DFT results

Within r2SCAN meta-GGA, Ag$_{2}$Au$_{4}$Cd$_{3}$ (space group C2/m, No. 12) is found to have a volume per atom of 18.3 Å³/atom.

A neutral palladium-on-platinum antisite defect in PdPtRhSn (space group Pmmm, No. 47) (supercell of 32 atoms) was studied in HISS, where its density of electronic states g(E) within roughly 0.4 eV on either side of the Fermi level equals 0.582 states/eV per atom.

CoAl (cobalt monoaluminide) (space group P2$_{1}$3, No. 198) was studied in PBEsol+SOC, where its density of electronic states g(E) within roughly 0.4 eV on either side of the Fermi level equals 0.951 states/eV per atom.

GaO$_{5}$SrW (space group C2/c, No. 15) was studied in v2-sregTM, where its density of electronic states g(E) within roughly 0.4 eV on either side of the Fermi level equals 0.351 states/eV per atom.

Within PBEsol+SOC, the (010) surface of TiFeSi (space group Pnma) (7.7 Å film) is found to have a calculated bandgap of 0.00 eV.

Within r2SCAN meta-GGA, a neutral cadmium vacancy in Cd$_{2}$SSe$_{3}$Zn$_{2}$ (space group Amm2, No. 38) (supercell of 32 atoms) is found to have a mean radial displacement of the defect's first coordination shell (positive outward) of -0.133 Å and a displacement d$_{max}$ of the most displaced host atom of 0.216 Å.

In$_{4}$NbRh$_{6}$Ti (space group I4/mmm, No. 139) was studied in DFT (PBEsol), where its calculated bandgap equals 0.00 eV.

Within HSE06 hybrid DFT, a neutral nitrogen vacancy in AgCa$_{2}$N (space group Cmcm, No. 63) (supercell of 32 atoms) is found to have a calculated E$_{LUMO}$ − E$_{HOMO}$ of 0.000 eV.

Gallium on the zinc site in Au$_{2}$Mg$_{3}$Sc$_{2}$Zn (space group P$\bar{4}$m2, No. 115) (1 in every 4 substituted) was studied in HSE06 hybrid DFT, where its ΔE$_{sub}$ equals -0.44 eV.

Within HSE06 hybrid DFT, the (100) surface plane of PdRh$_{2}$ (space group I4/mmm, No. 139) (d$_{slab}$ = 5.4 Å) is found to have a density of electronic states g(E) within roughly 0.2 eV on either side of the Fermi level of 1.225 states/eV per atom.

CsKPtTe$_{2}$ (space group Imm2, No. 44) was studied in r2SCAN meta-GGA, where its volume per atom equals 36.2 Å³/atom.

Within HSE06 hybrid DFT, a neutral Te-on-S antisite (site 3 of 3) in Pd4Te5S3 (space group P3m1) (36-atom cell) is found to have a density of electronic states g(E) within roughly 0.4 eV on either side of the Fermi level of 0.363 states/eV per atom.

Within HSE06 hybrid DFT, the (110) surface plane of Au$_{2}$Sn (space group I4/mmm, No. 139) (d$_{slab}$ = 13.1 Å) is found to have a calculated bandgap of 0.00 eV.

The (110) surface of Zr5In3 (space group Fmmm) (5.1 Å film) was studied in HSE12, where its work function equals 4.13 eV.

Within r2SCAN-L, a neutral Y vacancy in Y2Ir3Zn (space group R-3m) (24-atom cell, from the pure elements) (remark: doubtful: it includes the strain energy of another functional's geometry) is found to have an energy of formation of 2.39 eV.

Within MACE-MPA-0 (machine-learned potential), La5YNi4Au4 (space group P-1) is found to have a ΔE$_{f}$ of -0.63 eV per atom.